First-principles data

monoclinic LiAgV$_{2}$O$_{4}$F$_{4}$ (P2/c) was studied in hybrid DFT (HSE06), where its theoretical E$_{gap}$ equals 3.2 eV.
TaNb2In (Cmmm) was studied in DFT (r2SCAN) (remark: metallic, and in good metals electrons carry most of the heat), where its K/G equals 3.15, its P-wave velocity V$_{P}$ equals 4.59 km s⁻¹, its transverse sound velocity equals 2.17 km s⁻¹, its mean sound velocity v$_{m}$ equals 2.44 km s⁻¹, its T$_{Debye}$ equals 273 K and its minimum lattice thermal conductivity κ$_{min}$ equals 0.70 W/(m K).
monoclinic C$_{12}$H$_{14}$N$_{6}$O (Cc) was studied in r²SCAN+rVV10, where its modulus of rigidity equals 4.2 GPa, its Young's modulus equals 11.1 GPa, its Poisson's ratio (μ) equals 0.34, its mass per unit volume equals 1.39 g cm⁻³, its modulus of hydrostatic compression equals 11.4 GPa and its Ranganathan–Ostoja-Starzewski anisotropy index equals 1.5.
Within DFT (r2SCAN), La2PtCu2 (C2/m) is found to have a Cu–Cu nearest-neighbor distance of 2.40 Å, a closest Pt–Cu contact distance of 2.57 Å and a closest La–Pt contact distance of 3.01 Å.
orthorhombic Mg$_{3}$(OH)$_{2}$F$_{4}$ (Pnnm) was studied in DFT (r2SCAN), where its average QTAIM charge of Mg equals 1.78 e, its average QTAIM charge of O equals -1.46 e, its average QTAIM charge of H equals 0.60 e and its average QTAIM charge of F equals -0.91 e.
Within DFT (r2SCAN), tetragonal Hf$_{4}$VZn$_{3}$ (P4/mmm) is found to have a closest Hf–Zn contact distance of 2.85 Å and a closest Hf–V contact distance of 2.87 Å.
monoclinic Ba$_{5}$Au$_{2}$ (C2/c) was studied in DFT (r2SCAN), where its Ba 5d partial density of states at the Fermi level per eV per Ba atom equals 1.13 and its Au 5d partial density of states at the Fermi level per eV per Au atom equals 0.036.
tetragonal KPdCl$_{2}$F (P4/mmm) was studied in DFT (r2SCAN), where its formation energy from the elements equals -1.6 eV atom⁻¹.